Calculated properties

With transition-state theory with Eckart tunneling on CCSD(T)//ωB97X-D3(BJ), we obtain for the abstraction ZrF<sub>4</sub>(g) + SiH<sub>3</sub>(g) → ZrF<sub>3</sub>(g) + SiH<sub>3</sub>F(g) (remark: not checked against measurements; its basis overbinds saddles with such heavy atoms, so the barrier is probably too low) a common logarithm of the high-pressure limiting rate coefficient in cm³ molecule⁻¹ s⁻¹ at 100 °C of -19.2, a common logarithm of the high-pressure limiting rate coefficient in cm³ molecule⁻¹ s⁻¹ at 200 °C of -17.8, a common logarithm of the high-pressure limiting rate coefficient in cm³ molecule⁻¹ s⁻¹ at 300 °C of -16.8 and a common logarithm of the high-pressure limiting rate coefficient in cm³ molecule⁻¹ s⁻¹ at 400 °C of -16.2.